Simulation summary

Q: What does CHGNet 0.3.0 (machine-learned potential) give for Li2BaCd2Ge2 (space group R-3m) (uniaxial [1-100] strain of -1%)?
A: The volume is 23.7 Å³ per atom.

Q: What does r2SCAN meta-GGA give for MgMnSi (space group P4/nmm)?
A: The net spin moment is 0.82 Bohr magnetons per atom.

Q: What does MACE-MPA-0 (machine-learned potential) give for FeRu4In5 (space group P4/mmm) (under 5 GPa pressure)?
A: The volume is 16.4 Å³ per atom.

Task: estimate the r2SCAN meta-GGA result for Li5NI2 (space group Immm).
Answer: electron effective mass 0.44 m0